Calculated properties

CdSnTe4Tl2 (space group I-42m) (temperature: 900, carriers: electrons, doping: 19) was studied in r²SCAN, where its AMSET n-type PF_best/PF_worst at 900 K and the optimal doping for the best axis equals 1.1, its peak n-type ZT at 900 K with an assumed lattice thermal conductivity equals 0.76, its electron deformation potential equals 1.0 eV and its ε_inf specified in the AMSET settings equals 11.7.
Within r2SCAN+U, La2Mo3O12 (space group C2/c) (temperature: 900, carriers: electrons, doping: 19) is found to have an AMSET n-type PF_best/PF_worst at 900 K and the optimal doping for the best axis of 2.6, a peak n-type ZT at 900 K with an assumed lattice thermal conductivity of 0.04, an electron deformation potential of 0.9 eV, an ε_inf specified in the AMSET settings of 3.8 and a total (electronic + ionic) dielectric constant passed to AMSET of 12.1.
Within r²SCAN, BaMg2O3 (space group Immm) (temperature: 900, carriers: electrons, doping: 19) is found to have an AMSET n-type PF_best/PF_worst at 900 K and the optimal doping for the best axis of 129.1, a peak n-type ZT at 900 K with an assumed lattice thermal conductivity of 0.17, an electron deformation potential of 2.1 eV, an ε_inf specified in the AMSET settings of 3.5, a total (electronic + ionic) dielectric constant passed to AMSET of 15.3 and a polar phonon effective energy ħω_eff of 54 meV.